P4/mmm BaNb7O9(001) on P42/mnm TiO2(100) was studied in r2SCAN+rVV10 with HSE06 band edges (remark: this method failed a lab check: a barrier's change between two metals on one substrate), where its electron barrier equals 0.462 eV and its hole barrier equals 2.91 eV.
the hexagonal Ti (101̄0)/orthorhombic Rb₂PtS₂ (011) contact was studied in r2SCAN+rVV10 with HSE06 band edges (remark: this method failed a lab check: a barrier's change between two metals on one substrate), where its electron barrier equals 0.351 eV and its hole barrier equals 2.06 eV.
the cubic V (110)/cubic Gd₂O₃ (110) contact, lattice match 2 was studied in r2SCAN+rVV10 with HSE06 band edges (remark: this method failed a lab check: a barrier's change between two metals on one substrate; 4f levels left out), where its electron barrier equals 0.917 eV and its hole barrier equals 4.47 eV.
the Zr₂Si–Si (001) interface was studied in r2SCAN with HSE06 band edges, where its electron barrier equals 0.381 eV and its hole barrier equals 0.738 eV.